DFT results

crystal & symmetry & functional & result \\
\hline
tetragonal YRuSb2 & #129 & DFT (r2SCAN) & principal component of the electric field gradient at the yttrium site -4.02 ×10²¹ V/m²; η of the EFG at Y 0.00 \\
monoclinic Rb3Sr2NpO6 & #12 & r²SCAN+U & principal component of the electric field gradient at the strontium site 8.85 ×10²¹ V/m²; η of the EFG at Sr 0.07; unsigned quadrupole coupling constant (QCC) of Sr 65.2 MHz; position of the highest-frequency peak in the strontium NQR spectrum 10.9 MHz \\
MgZn2-type YRe2 & - & DFT (r2SCAN) & principal component of the electric field gradient at the yttrium site 0.60 ×10²¹ V/m²; η of the EFG at Y 0.00 \\
cubic MgIn2VF6 & #225 & r²SCAN+U & principal component of the electric field gradient at the magnesium site 0.00 ×10²¹ V/m²; principal component of the electric field gradient at the indium site 0.00 ×10²¹ V/m²; principal component of the electric field gradient at the vanadium site 0.00 ×10²¹ V/m²; principal component of the electric field gradient at the fluorine site 5.63 ×10²¹ V/m²; η of the EFG at F 0.00 \\
rhombohedral Ni3InSnSe2 & #166 & DFT (r2SCAN) & principal component of the electric field gradient at the nickel site 2.22 ×10²¹ V/m²; η of the EFG at Ni 0.47; unsigned quadrupole coupling constant (QCC) of Ni 8.71 MHz; position of the highest-frequency peak in the nickel NQR spectrum 4.51 MHz; principal component of the electric field gradient at the indium site -21.0 ×10²¹ V/m²; η of the EFG at In 0.00 \\
D023 TiAl3 & I4/mmm & DFT (r2SCAN) & principal component of the electric field gradient at the titanium site -1.02 ×10²¹ V/m²; η of the EFG at Ti 0.00; unsigned quadrupole coupling constant (QCC) of Ti 6.09 MHz; position of the highest-frequency peak in the titanium NQR spectrum 1.30 MHz \\
orthorhombic La2HfZrPt2 & #72 & DFT (r2SCAN) & principal component of the electric field gradient at the lanthanum site -1.75 ×10²¹ V/m²; η of the EFG at La 0.08; unsigned quadrupole coupling constant (QCC) of La 8.70 MHz; position of the highest-frequency peak in the lanthanum NQR spectrum 1.86 MHz; principal component of the electric field gradient at the hafnium site 11.4 ×10²¹ V/m²; η of the EFG at Hf 0.08 \\
Sc4SBr6 & Pbam & r²SCAN+rVV10 & principal component of the electric field gradient at the sulfur site 0.76 ×10²¹ V/m²; η of the EFG at S 0.40; unsigned quadrupole coupling constant (QCC) of S 1.28 MHz; position of the highest-frequency peak in the sulfur NQR spectrum 0.657 MHz \\
tetragonal Ti3Cu2Au2 & #139 & DFT (r2SCAN) & principal component of the electric field gradient at the copper site -1.37 ×10²¹ V/m²; η of the EFG at Cu 0.00; unsigned quadrupole coupling constant (QCC) of Cu 7.26 MHz; position of the highest-frequency peak in the copper NQR spectrum 3.63 MHz \\
rhombohedral Rb2Pt2Cd & #166 & r²SCAN+rVV10 & principal component of the electric field gradient at the rubidium site -4.25 ×10²¹ V/m²; η of the EFG at Rb 0.00; unsigned quadrupole coupling constant (QCC) of Rb 13.7 MHz; position of the highest-frequency peak in the rubidium NQR spectrum 6.86 MHz; principal component of the electric field gradient at the cadmium site 22.9 ×10²¹ V/m²; η of the EFG at Cd 0.00 \\
Rb2AcUTe4 & P2/m & r²SCAN+rVV10 & principal component of the electric field gradient at the actinium site 5.60 ×10²¹ V/m²; η of the EFG at Ac 0.45 \\
cubic La4PdGa12 & #229 & DFT (r2SCAN) & principal component of the electric field gradient at the lanthanum site 6.43 ×10²¹ V/m²; η of the EFG at La 0.00; unsigned quadrupole coupling constant (QCC) of La 32.0 MHz; position of the highest-frequency peak in the lanthanum NQR spectrum 6.86 MHz; principal component of the electric field gradient at the palladium site 0.00 ×10²¹ V/m² \\